Calculated properties

With r²SCAN, we obtain for oxygen-site nitrogen neighboring the copper interstitial in monoclinic HfO2 (P2_1/c, No. 14) (O site (4 × Hf, 2.14–2.25 Å), q = 0) an atoms-in-molecules (AIM) charge of one oxygen atom 2.9 Å from the defect's center of -1.30 e, an atoms-in-molecules (AIM) charge of one hafnium atom 3.1 Å from the defect's center of 2.63 e, an atoms-in-molecules (AIM) charge of one oxygen atom 3.3 Å from the defect's center of -1.29 e, an atoms-in-molecules (AIM) charge of one oxygen atom 3.4 Å from the defect's center of -1.35 e, an atoms-in-molecules (AIM) charge of one oxygen atom 3.5 Å from the defect's center of -1.35 e and an atoms-in-molecules (AIM) charge of one hafnium atom 3.6 Å from the defect's center of 2.62 e.

Calculations on an O atom (bonded to C, and to Zr of the surface) of intact adsorbed tricarbonyl(1,3-cyclohexadiene)ruthenium on hydroxylated monoclinic ZrO2(-111), with 4.5 bridging OH per nm² (coverage 0.75 per nm²) with r2SCAN on r2SCAN+rVV10 geometries yield a ground-state Bader charge of O of -1.20 e, a q_Bader(O) with the core hole (hole charge included) of -0.73 e and an extra electrons in the adsorbate's Bader volumes with the core hole relative to the ground state (overestimate of charge transfer) of 0.09.

With r²SCAN, we obtain for silicon-site aluminum neighboring the copper interstitial in alpha-quartz SiO2 (P3_221, No. 154) (net charge 0 e) an atoms-in-molecules (AIM) charge of one oxygen atom 1.3 Å from the defect's center of -1.58 e, an atoms-in-molecules (AIM) charge of one oxygen atom 1.4 Å from the defect's center of -1.59 e, an atoms-in-molecules (AIM) charge of one oxygen atom 2.5 Å from the defect's center of -1.63 e, an atoms-in-molecules (AIM) charge of one silicon atom 2.7 Å from the defect's center of 3.25 e, an atoms-in-molecules (AIM) charge of one silicon atom 2.8 Å from the defect's center of 3.25 e and an atoms-in-molecules (AIM) charge of one oxygen atom 2.8 Å from the defect's center of -1.63 e.

Calculations on Ti on Hf's site next to interstitial H in HfZrO4 (Pc) (polar orthorhombic phase, Hf and Zr in alternate (001) planes, charge +1) with r²SCAN yield an atoms-in-molecules (AIM) charge of one oxygen atom 3.1 Å from the defect's center of -1.35 e, an atoms-in-molecules (AIM) charge of one zirconium atom 3.1 Å from the defect's center of 2.65 e, an atoms-in-molecules (AIM) charge of one hafnium atom 3.1 Å from the defect's center of 2.65 e, an atoms-in-molecules (AIM) charge of one hafnium atom 3.2 Å from the defect's center of 2.65 e, an atoms-in-molecules (AIM) charge of one oxygen atom 3.3 Å from the defect's center of -1.34 e and a ⟨q_Bader⟩ over 2 O atoms at 3.6 Å from the defect centre of -1.35 e.